| Formula | Space group | Case | Functional | Remark | Result |
|---|---|---|---|---|---|
| monoclinic ordered Ge$_{0.4}$Si$_{0.6}$ | C2/m, monoclinic | (100) surface, 11.4 Å film, hydrogen-capped | HSE06@PBE | - | IP 5.0 eV |
| L11 PtCu | - | - | r²SCAN | - | density of states within about 0.2 eV of the Fermi energy 0.401 states/eV per atom; average v$_F$ 7.895 10⁵ m/s |
| trigonal Pt1 Se1 Te1 | P3m1, trigonal | Sb at the Pt position (Sb$_{\mathrm{Pt}}$), 25% Sb | PBEsol | - | density of states within about 0.4 eV of the Fermi energy 0.401 states/eV per atom |
| cubic titanium dioxide | Fd$\bar{3}$m, cubic | F at the O position (F$_{\mathrm{O}}$), 25% F | PBE | doubtful | total spin magnetic moment of the cell 1 μB; maximum site-projected spin moment 0.343 μB |
| Sb2 Se2 Te1 | - | Si at the Sb position (Si$_{\mathrm{Sb}}$) (next to 6 Se) in a sheet, under -1.6% of biaxial strain in its plane, 12.5% Si | HSE06 | - | calculated largest gap near E$_F$ 0.316 eV; calculated HOMO-LUMO gap 0.230 eV; total spin magnetic moment of the cell 0.999 μB; maximum site-projected spin moment 0.169 μB |
| Rh2Co4Ni | Imm2 | (100) surface, 6.5 Å film | PBE | - | density of states within about 0.2 eV of the Fermi energy 1.289 states/eV per atom; spin polarisation near the Fermi level -44.38 %; maximum site-projected spin moment 1.955 μB |
| 3R-tungsten disulfide | - | two-dimensional crystal, 2 layers | PBE+D3(BJ) | doubtful | electron affinity (EA) 3.8 eV |
| L10 NiCu | P4/mmm | (110) surface, 3.5 Å film | LDA | - | magnetic moment per atom 0.2 Bohr magnetons per atom |
| hexagonal Mo1 N3 Nb2 | P$\bar{6}$m2, hexagonal | neutral Nb-on-Mo antisite (Nb$_{\mathrm{Mo}}$), 24-atom cell, from the pure elements | PBE | doubtful: it includes the strain energy of another functional's geometry | defect formation enthalpy ΔH$_f$ -2.0 eV |
| monoclinic Ag2 Ba1 Hf1 O4 | C2/m, monoclinic | (010) surface, 8.5 Å film | MACE-MPA-0 (machine-learned potential) | - | E$_{surf}$ 0.5 J/m^2 |
| TiHfCN | R3m | (11-20) surface, 6.3 Å film | vdW-DF-cx | doubtful: it includes the strain energy of another functional's geometry | E$_{surf}$ 3.7 J/m^2 |
| monoclinic Al1 Ga2 O12 P3 | C2, monoclinic | - | SevenNet-0 (machine-learned potential) | - | Voigt–Reuss–Hill shear modulus 28.35 GPa; isotropic Young's modulus in the Voigt–Reuss–Hill (VRH) scheme 66.13 GPa; highest Gamma-point phonon wavenumber of the calculated cell 1158 cm⁻¹; mixing enthalpy with respect to P3121 GaPO$_4$ and P3121 AlPO$_4$ 0.530 meV atom⁻¹; Poisson's ratio (Voigt–Reuss–Hill average) 0.166; longitudinal wave speed c$_L$ in a polycrystal 4.826 km/s |
| orthorhombic Rh1 Ru2 | Cmcm, orthorhombic | (001) surface, 10.7 Å film | PBEsol | - | density of states within about 0.2 eV of the Fermi energy 1.330 states/eV per atom |
| monoclinic As6 Ga5 In1 | Cm, monoclinic | (010) surface, 18.6 Å film | HSE06+D3(BJ) | - | electron affinity (EA) 4.0 eV |
| Cu2Sb-type MnAlGe | P4/nmm | (100) surface, 9.6 Å film | PBE | - | WF 4.6 eV |
| ordered Sn$_{0.5}$Si$_{0.5}$ | - | (100)-cut slab, about 11 Å thick, with Al for the outermost Si | PBE+rVV10L | - | WF 4.2 eV |
| 4H-CdI2 | P63mc | - | r2SCAN+D4 | - | average electron effective mass 0.47 m₀ |
| Co3Ag3Cu3InPd2 | P3m1 | - | MS2 | - | magnetic moment per atom 0.5 Bohr magnetons per atom |
| ZrWCO | R3m | - | PBE | - | density of states within about 0.4 eV of the Fermi energy 0.336 states/eV per atom |
| monoclinic Mo1 Re1 Se4 | Cm, monoclinic | two-dimensional crystal, 2 layers | LDA | - | WF 4.5 eV |
| orthorhombic F9 Lu1 Sc2 | Cmmm, orthorhombic | - | HSE06 | - | calculated largest gap near E$_F$ 8.980 eV; calculated HOMO-LUMO gap 8.980 eV |
| HfTiSi2 | Pmn21 | (100) surface, 3.7 Å film | r²SCAN | doubtful: it includes the strain energy of another functional's geometry | E$_{surf}$ 2.0 J/m^2 |
| In2GaAs3 | P3m1 | neutral In vacancy (site 2 of 2), 24-atom cell, from the pure elements | PET-OMat-S (machine-learned potential) | - | defect formation enthalpy ΔH$_f$ 2.9 eV |
| trigonal ordered GaTe$_{0.25}$Se$_{0.5}$S$_{0.25}$ | P3m1, trigonal | neutral Se vacancy (V$_{\mathrm{Se}}$) (site 1 of 2), 32-atom cell, from the pure elements | PBE+D4 | doubtful: it includes the strain energy of another functional's geometry | defect formation enthalpy ΔH$_f$ 3.0 eV |